DFT results

compound & system & method & remark & result \\
\hline
a-In-Zn-O (cation ratio In:Zn = 1:3) & O atom (neighbours Zn at 1.91 Å (which has 4 O), Zn at 1.93 Å (4 O), In at 2.08 Å (4 O); 2.58 Å from the defect) at an O vacancy holding two H (charge 0; as two H on metals; the missing O was bonded to 3 In and 1 Zn; nearest metals In at 1.7 Å, Zn at 2.3 Å, In at 2.4 Å, In at 2.7 Å and In at 3.6 Å) & LAK on r2SCAN geometries & such values missed their lab check; a learned potential made the glass; the sign means little, as η is near 1 & ¹⁷O quadrupole coupling constant (C_Q) 4.88 MHz; electric field gradient asymmetry parameter 0.87 \\
a-Ga-Zn-O (cation ratio Ga:Zn = 1:5) & O atom (bonded to 4 Zn; 3.25 Å from the defect) at an O vacancy (charge 0; the missing O was bonded to 1 Ga and 3 Zn; nearest metals Ga at 1.5 Å, Zn at 1.6 Å, Zn at 2.7 Å, Zn at 2.8 Å and Zn at 3.1 Å) & LAK on r2SCAN geometries & such values missed their lab check; a learned potential made the glass & ¹⁷O quadrupole coupling constant (C_Q) 0.99 MHz \\
a-Ga-Zn-O (cation ratio Ga:Zn = 5:1) & O atom (bonded to 3 Ga; 3.36 Å from the defect) at an O vacancy (charge +2; the missing O was bonded to 3 Ga; nearest metals Ga at 2.6 Å, Ga at 2.7 Å, Ga at 2.8 Å, Ga at 3.0 Å and Ga at 3.4 Å) & r2SCAN & such values missed their lab check; a learned potential made the glass & ¹⁷O quadrupole coupling constant (C_Q) 5.01 MHz; electric field gradient asymmetry parameter 0.47 \\
a-In-Zn-O (cation ratio In:Zn = 2:1) & O atom (neighbours In at 2.08 Å (which has 5 O), In at 2.18 Å (5 O), In at 2.24 Å (6 O), In at 2.53 Å (6 O); 1.98 Å from the defect) at an O vacancy (charge +2; the missing O was bonded to 3 In; nearest metals In at 2.0 Å, In at 2.0 Å, In at 2.2 Å, In at 3.4 Å and In at 3.4 Å) & HSE06 on r2SCAN geometries & such values missed their lab check; a learned potential made the glass & ¹⁷O quadrupole coupling constant (C_Q) -3.65 MHz; electric field gradient asymmetry parameter 0.59 \\
a-In-Ga-O (cation ratio In:Ga = 1:1) & O atom (bonded to 2 In and 1 Ga; 2.96 Å from the defect) (the lower in coupling of 2 such) at interstitial H (charge -1; as H on metal; nearest metals In at 1.8 Å, In at 2.0 Å, Ga at 3.1 Å, Ga at 3.5 Å and Ga at 3.7 Å) & HSE06 on r2SCAN geometries & such values missed their lab check; a learned potential made the glass; usually not the lowest form at this charge; the sign means little, as η is near 1 & ¹⁷O quadrupole coupling constant (C_Q) 3.01 MHz \\
a-In-Zn-O (cation ratio In:Zn = 1:5) & O atom (bonded to 1 In and 3 Zn; 2.20 Å from the defect) at interstitial H (charge +1; as a hydroxyl; nearest metals In at 2.5 Å, Zn at 2.5 Å, Zn at 2.6 Å, Zn at 2.8 Å and Zn at 2.8 Å) & HSE06 on r2SCAN geometries & such values missed their lab check; a learned potential made the glass; includes a lasting rearrangement of the glass & ¹⁷O quadrupole coupling constant (C_Q) -3.52 MHz \\
a-In-Ga-O (cation ratio In:Ga = 2:1) & O atom (bonded to 2 In and 2 Ga; to 1 In and 2 Ga without the defect; 3.10 Å from the defect) at interstitial H (charge -1; as a hydroxyl; nearest metals In at 2.1 Å, In at 2.4 Å, In at 2.4 Å, In at 2.7 Å and In at 2.8 Å) & HSE06 on r2SCAN geometries & such values missed their lab check; a learned potential made the glass; the structure isn't a minimum in HSE06; it may ionize in a larger cell; metals trap two of the electrons, and in HSE06 such forms are almost never as stable as charge +1 & ¹⁷O quadrupole coupling constant (C_Q) -4.71 MHz \\
amorphous In-Ga-Zn-O (In:Ga:Zn = 3:1:1) & O atom (bonded to 3 In, 1 Ga and 1 Zn; 3.43 Å from the defect) at an O vacancy holding one H (charge -1; as H on metal; the missing O was bonded to 4 In; nearest metals In at 2.1 Å, In at 2.1 Å, In at 2.5 Å, In at 2.6 Å and In at 2.8 Å) & HSE06 on r2SCAN geometries & such values missed their lab check; a learned potential made the glass; it may ionize in a larger cell; metals trap two of the electrons, and in HSE06 such forms are almost never as stable as charge +1 & ¹⁷O quadrupole coupling constant (C_Q) 1.61 MHz \\
a-Ga-Zn-O (cation ratio Ga:Zn = 1:1) & O atom (bonded to 3 Ga; 3.98 Å from the defect) at interstitial H (charge -1; as H on metal; nearest metals Zn at 1.6 Å, Zn at 1.7 Å, Ga at 3.2 Å, Ga at 3.2 Å and Ga at 3.5 Å) & LAK on r2SCAN geometries & such values missed their lab check; a learned potential made the glass; usually not the lowest form at this charge; includes a lasting rearrangement of the glass & ¹⁷O quadrupole coupling constant (C_Q) 4.95 MHz \\
a-In-Zn-O (cation ratio In:Zn = 1:1) & O atom (bonded to 1 In and 3 Zn; 3.20 Å from the defect) at an O vacancy holding one H (charge +1; as H on metal; the missing O was bonded to 1 In and 2 Zn; nearest metals Zn at 1.8 Å, In at 2.1 Å, Zn at 2.4 Å, Zn at 3.4 Å and Zn at 3.5 Å) & HSE06 on r2SCAN geometries & such values missed their lab check; a learned potential made the glass; the structure isn't a minimum in HSE06 & ¹⁷O quadrupole coupling constant (C_Q) 2.76 MHz \\
amorphous In-Ga-Zn-O (In:Ga:Zn = 1:3:6) & O atom (bonded to 1 Ga and 3 Zn at 1.88 to 2.10 Å) (the higher in coupling of 2 such), sample 8, generated by quenching, no defect introduced & r2SCAN & such values missed their lab check; a learned potential made the glass & ¹⁷O quadrupole coupling constant (C_Q) 2.39 MHz; electric field gradient asymmetry parameter 0.40 \\
amorphous InGaZnO$_4$ cooled from the melt at 270 K/ps & O atom (bonded to 2 In and 1 Zn; 3.08 Å from the defect) at an O vacancy with one H 2.1 Å away (charge -1; as H on metal; the missing O was bonded to 1 Ga and 3 Zn; the metals nearest to the vacant site are Ga at 1.7 Å, Zn at 1.8 Å, Zn at 2.0 Å, Zn at 2.6 Å and Zn at 2.7 Å) & LAK on r2SCAN geometries & such values missed their lab check; a learned potential made the glass; it may ionize in a larger cell; metals trap two of the electrons, and in HSE06 such forms are almost never as stable as charge +1; includes a lasting rearrangement of the glass & ¹⁷O quadrupole coupling constant (C_Q) 4.29 MHz \\
a-Ga-Zn-O (cation ratio Ga:Zn = 2:1) & O atom (bonded to 3 Ga; 3.71 Å from the defect) at interstitial H (charge +1; as a hydroxyl; nearest metals Ga at 2.3 Å, Ga at 2.5 Å, Ga at 2.5 Å, Ga at 2.7 Å and Zn at 2.8 Å) & LAK on r2SCAN geometries & such values missed their lab check; a learned potential made the glass; includes a lasting rearrangement of the glass & ¹⁷O quadrupole coupling constant (C_Q) 4.91 MHz \\
amorphous In-Ga-Zn oxide (In:Ga:Zn = 1:3:2) & O atom (bonded to 3 Ga; 3.20 Å from the defect) at interstitial H (charge -1; as a hydroxyl; nearest metals Ga at 2.4 Å, Ga at 2.7 Å, Ga at 2.7 Å, Zn at 2.7 Å and Zn at 2.7 Å) & HSE06 on r2SCAN geometries & such values missed their lab check; a learned potential made the glass; metals trap two of the electrons, and in HSE06 such forms are almost never as stable as charge +1; includes a lasting rearrangement of the glass & ¹⁷O quadrupole coupling constant (C_Q) 5.67 MHz \\
a-Ga-Zn-O (cation ratio Ga:Zn = 1:2) & O atom (bonded to 1 Ga and 2 Zn; 3.98 Å from the defect) at an O vacancy with one H 2.1 Å away (charge +1; as H on metal; the missing O was bonded to 3 Ga; the metals nearest to the vacant site are Ga at 1.9 Å, Ga at 2.2 Å, Ga at 2.4 Å, Zn at 2.6 Å and Zn at 2.7 Å) & r2SCAN & such values missed their lab check; a learned potential made the glass & ¹⁷O quadrupole coupling constant (C_Q) 5.09 MHz; electric field gradient asymmetry parameter 0.46 \\
amorphous In-Ga-Zn-O (In:Ga:Zn = 2:1:2) & O atom (bonded to 3 In; 3.34 Å from the defect) at an O vacancy (charge +2; the missing O was bonded to 2 In and 1 Ga; nearest metals Ga at 2.0 Å, In at 2.2 Å, In at 2.5 Å, Ga at 3.3 Å and Zn at 3.6 Å) & r2SCAN & such values missed their lab check; a learned potential made the glass; includes a lasting rearrangement of the glass & ¹⁷O quadrupole coupling constant (C_Q) 5.14 MHz; electric field gradient asymmetry parameter 0.45 \\
a-In-Ga-O (cation ratio In:Ga = 1:2) & O atom (bonded to 3 Ga at 1.85 to 1.99 Å), sample 3, generated by quenching, no defect introduced & HSE06 on r2SCAN geometries & such values missed their lab check; a learned potential made the glass & ¹⁷O quadrupole coupling constant (C_Q) 4.72 MHz \\
amorphous In-Ga-Zn-O (In:Ga:Zn = 1:1:2) & O atom (neighbours Ga at 1.81 Å (which has 4 O), Ga at 1.99 Å (4 O), In at 2.13 Å (4 O); 2.36 Å from the defect) at an O vacancy with one H 2.2 Å away (charge -1; as H on metal; the missing O was bonded to 2 Ga and 1 Zn; the metals nearest to the vacant site are Ga at 1.6 Å, Zn at 1.7 Å, Ga at 2.7 Å, Zn at 3.1 Å and Zn at 3.2 Å) & r2SCAN & such values missed their lab check; a learned potential made the glass; metals trap two of the electrons, and in HSE06 such forms are almost never as stable as charge +1; includes a lasting rearrangement of the glass & ¹⁷O quadrupole coupling constant (C_Q) 4.72 MHz; electric field gradient asymmetry parameter 0.38 \\
amorphous In$_2$O$_3$ & O atom (bonded to 4 In; 2.86 Å from the defect) at interstitial H (charge -1; as H on metal; nearest metals In at 1.7 Å, In at 2.2 Å, In at 2.6 Å, In at 2.8 Å and In at 2.9 Å) & LAK on r2SCAN geometries & such values missed their lab check; a learned potential made the glass; usually not the lowest form at this charge; the sign means little, as η is near 1 & ¹⁷O quadrupole coupling constant (C_Q) -1.10 MHz \\
amorphous In-Ga-Zn-O (In:Ga:Zn = 4:2:3) & O atom (bonded to 2 In and 1 Ga; 2.58 Å from the defect) at an O vacancy with one H 2.2 Å away (charge -1; as H on metal; the missing O was bonded to 1 In, 1 Ga and 2 Zn; the metals nearest to the vacant site are Zn at 1.4 Å, Ga at 1.5 Å, Zn at 2.0 Å, In at 2.4 Å and Zn at 3.4 Å) & r2SCAN & such values missed their lab check; a learned potential made the glass; it may ionize in a larger cell; metals trap two of the electrons, and in HSE06 such forms are almost never as stable as charge +1 & ¹⁷O quadrupole coupling constant (C_Q) 4.24 MHz; electric field gradient asymmetry parameter 0.81 \\
a-In-Ga-O (cation ratio In:Ga = 3:1) & O atom (bonded to 3 In at 2.03 to 2.16 Å), sample 7, generated by quenching, no defect introduced & r2SCAN & such values missed their lab check; a learned potential made the glass & ¹⁷O quadrupole coupling constant (C_Q) 6.30 MHz; electric field gradient asymmetry parameter 0.30 \\
a-In-Ga-O (cation ratio In:Ga = 1:5) & O atom (bonded to 1 In and 2 Ga; 2.21 Å from the defect) (the higher in coupling of 2 such) at an O vacancy (charge +2; the missing O was bonded to 3 Ga; nearest metals Ga at 1.8 Å, Ga at 1.9 Å, Ga at 3.3 Å, Ga at 3.5 Å and Ga at 3.6 Å) & r2SCAN & such values missed their lab check; a learned potential made the glass; includes a lasting rearrangement of the glass & ¹⁷O quadrupole coupling constant (C_Q) 5.69 MHz; electric field gradient asymmetry parameter 0.64 \\
amorphous In-Zn oxide (In:Zn = 5:1) & O atom (bonded to 4 In; 3.90 Å from the defect) at interstitial H (charge -1; as a hydroxyl; nearest metals In at 2.7 Å, In at 2.7 Å, In at 2.9 Å, In at 3.3 Å and In at 3.3 Å) & r2SCAN & such values missed their lab check; a learned potential made the glass; metals trap two of the electrons, and in HSE06 such forms are almost never as stable as charge +1; includes a lasting rearrangement of the glass & ¹⁷O quadrupole coupling constant (C_Q) 2.05 MHz; electric field gradient asymmetry parameter 0.35 \\
amorphous In-Ga-Zn-O (In:Ga:Zn = 1:2:1) & O atom (bonded to 1 In, 1 Ga and 1 Zn; 3.22 Å from the defect) at an O vacancy (charge 0; the missing O was bonded to 1 In, 1 Ga and 1 Zn; nearest metals Ga at 1.7 Å, In at 1.8 Å, Zn at 1.9 Å, Ga at 3.7 Å and In at 4.0 Å) & r2SCAN & such values missed their lab check; a learned potential made the glass & ¹⁷O quadrupole coupling constant (C_Q) 4.23 MHz; electric field gradient asymmetry parameter 0.48 \\
amorphous Ga$_2$O$_3$ & O atom (bonded to 3 Ga; 3.61 Å from the defect) at interstitial H (charge +1; as a hydroxyl; nearest metals Ga at 2.5 Å, Ga at 2.5 Å, Ga at 2.7 Å, Ga at 2.9 Å and Ga at 3.1 Å) & LAK on r2SCAN geometries & such values missed their lab check; a learned potential made the glass & ¹⁷O quadrupole coupling constant (C_Q) 5.98 MHz \\
amorphous In-Ga-Zn-O (In:Ga:Zn = 5:1:3) & O atom (bonded to 2 In and 2 Zn; 2.98 Å from the defect) at an O vacancy (charge 0; the missing O was bonded to 3 In and 1 Zn; nearest metals Zn at 1.7 Å, In at 2.0 Å, In at 2.2 Å, In at 2.8 Å and Zn at 3.0 Å) & LAK on r2SCAN geometries & such values missed their lab check; a learned potential made the glass; it may ionize in a larger cell & ¹⁷O quadrupole coupling constant (C_Q) 4.23 MHz \\
amorphous In-Zn oxide (In:Zn = 1:2) & O atom (bonded to 1 In and 3 Zn at 1.95 to 2.13 Å), defect-free, quenched sample 6 & HSE06 on r2SCAN geometries & such values missed their lab check; a learned potential made the glass & ¹⁷O quadrupole coupling constant (C_Q) -3.33 MHz \\
amorphous In-Ga-Zn-O (In:Ga:Zn = 1:1:4) & O atom (bonded to 1 Ga and 2 Zn; 3.73 Å from the defect) at interstitial H (charge +1; as a hydroxyl; nearest metals Zn at 2.4 Å, Ga at 2.4 Å, Zn at 2.6 Å, In at 2.7 Å and Ga at 3.3 Å) & LAK on r2SCAN geometries & such values missed their lab check; a learned potential made the glass; includes a lasting rearrangement of the glass & ¹⁷O quadrupole coupling constant (C_Q) 4.07 MHz \\
amorphous In-Ga-Zn-O (In:Ga:Zn = 3:2:1) & O atom (bonded to 2 Ga and 1 Zn; 3.84 Å from the defect) at interstitial H (charge -1; as a hydroxyl; nearest metals Zn at 2.4 Å, Zn at 2.6 Å, Ga at 2.7 Å, In at 2.7 Å and In at 3.0 Å) & r2SCAN & such values missed their lab check; a learned potential made the glass; metals trap two of the electrons, and in HSE06 such forms are almost never as stable as charge +1; includes a lasting rearrangement of the glass & ¹⁷O quadrupole coupling constant (C_Q) 6.20 MHz; electric field gradient asymmetry parameter 0.46 \\
amorphous In-Ga-Zn-O (In:Ga:Zn = 2:1:1) & O atom (bonded to 2 In, 1 Ga and 1 Zn; to 3 In without the defect; 2.45 Å from the defect) at interstitial H (charge -1; as H on metal; nearest metals In at 1.8 Å, In at 1.9 Å, Zn at 2.7 Å, Zn at 3.0 Å and In at 3.2 Å) & LAK on r2SCAN geometries & such values missed their lab check; a learned potential made the glass; usually not the lowest form at this charge & ¹⁷O quadrupole coupling constant (C_Q) 3.15 MHz \\
amorphous In-Ga-Zn-O (In:Ga:Zn = 5:1:6) & O atom (neighbours Zn at 1.97 Å (which has 4 O), In at 2.20 Å (3 O), In at 2.23 Å (6 O), In at 2.41 Å (6 O); 2.62 Å from the defect) at an O vacancy (charge 0; the missing O was bonded to 1 In and 2 Zn; nearest metals In at 1.3 Å, Zn at 1.7 Å, Zn at 2.7 Å, Zn at 2.8 Å and Zn at 3.2 Å) & HSE06 on r2SCAN geometries & such values missed their lab check; a learned potential made the glass; includes a lasting rearrangement of the glass; the sign means little, as η is near 1 & ¹⁷O quadrupole coupling constant (C_Q) 0.73 MHz; electric field gradient asymmetry parameter 0.98 \\
amorphous In-Ga-Zn-O (In:Ga:Zn = 2:3:1) & O atom (bonded to 1 In and 2 Ga; 3.36 Å from the defect) at an O vacancy (charge +2; the missing O was bonded to 2 In and 2 Ga; nearest metals Ga at 2.2 Å, In at 2.4 Å, In at 2.5 Å, Ga at 3.0 Å and Ga at 3.3 Å) & r2SCAN & such values missed their lab check; a learned potential made the glass & ¹⁷O quadrupole coupling constant (C_Q) 5.52 MHz; electric field gradient asymmetry parameter 0.54 \\